Calculated properties

- intermediate of the gas-phase oxidative addition CoCp(CO) + Si2H6 → Co(SiH3)2Cp(CO), triplet, both the breaking and the forming bonds present: ωB97M-V//ωB97X-D3(BJ) (remark: not checked against measurements) enthalpy at 298 K relative to the separated reactants -34.2 kJ/mol
- gas-phase WOF4 + Zn(C2H5)2 ligand-exchange product complex before dissociation into WO(C2H5)F3 and Zn(C2H5)F, 2S+1 = 1: PW6B95-D3(BJ)//ωB97X-D3(BJ) (remark: not checked against measurements) enthalpy at 298 K relative to the separated reactants -92.4 kJ/mol
- the product complex of the gas-phase reaction Si(CH3)2(N(CH3)2)2 + Si(OH)(NH2)3 → Si(CH3)2(N(CH3)2)(OSi(NH2)3) + HN(CH3)2, singlet; second reactant: a molecular model of a silanol on nitride; surface modeled: silicon nitride: r2SCAN-D4//ωB97X-D3(BJ) (remark: not checked against measurements) enthalpy at 298 K relative to the separated reactants -101.2 kJ/mol
- product complex of the gas-phase protolysis Ir(C2H4)2Cp + N2H4 → Ir(NH2NH)(C2H4)2 + CpH, 2S+1 = 1: r2SCAN-D4//ωB97X-D3(BJ) (remark: not checked against measurements) enthalpy at 298 K relative to the separated reactants 27.8 kJ/mol
- reactant complex of the gas-phase reaction HfCpCl3 + Si(OOH)(OSiH3)3 → Hf(OOSi(OSiH3)3)CpCl2 + HCl, singlet; second reactant: a molecular model of a hydroperoxide; surface modeled: silica: r2SCAN-D4//ωB97X-D3(BJ) (remark: not checked against measurements) enthalpy at 298 K relative to the separated reactants -48.3 kJ/mol
- intermediate in the gas-phase formation of TaCl4I and AlClI2 from TaCl5 and AlI3 via ligand exchange, spin singlet, original and newly formed bonds coexisting: r2SCAN-D4//ωB97X-D3(BJ) (remark: not checked against measurements) enthalpy at 298 K relative to the separated reactants -73.2 kJ/mol
- reactant-side complex (gas-phase insertion, MoO2I2 + SiF2 → MoO2(SiF2I)I), 2S+1 = 1: ωB97M-V//ωB97X-D3(BJ) (remark: not checked against measurements) enthalpy at 298 K relative to the separated reactants -22.9 kJ/mol
- pre-reactive complex for the protonolysis reaction CuI + CH3OH → Cu(CH3O) + HI in the gas phase, 2S+1 = 1: ωB97M-V//ωB97X-D3(BJ) (remark: not checked against measurements) enthalpy at 298 K relative to the separated reactants -104.9 kJ/mol
- product complex of the gas-phase reaction RuCp2 + Si(OH)(NH2)3 → Ru(OSi(NH2)3)Cp + CpH, singlet; second reactant: a molecular model of a silanol on nitride; surface modeled: silicon nitride: PBE0-D3(BJ)//ωB97X-D3(BJ) (remark: not checked against measurements) enthalpy at 298 K relative to the separated reactants 121.0 kJ/mol
- the reactant complex of the gas-phase abstraction WOF4 + H → WOF3 + HF, doublet: PBE0-D3(BJ)//ωB97X-D3(BJ) (remark: not checked against measurements; strong spin-orbit coupling is left out) enthalpy at 298 K relative to the separated reactants 0.5 kJ/mol
- product complex of the gas-phase ligand exchange TiCpCl3 + AlH3 → TiHCpCl2 + AlH2Cl, 2S+1 = 1: PW6B95-D3(BJ)//ωB97X-D3(BJ) (remark: not checked against measurements) enthalpy at 298 K relative to the separated reactants -137.2 kJ/mol
- product complex of the gas-phase ligand exchange Hf(N(CH3)2)4 + AlH3 → HfH(N(CH3)2)3 + AlH2(N(CH3)2), 2S+1 = 1: r2SCAN-D4//ωB97X-D3(BJ) (remark: not checked against measurements) enthalpy at 298 K relative to the separated reactants -172.6 kJ/mol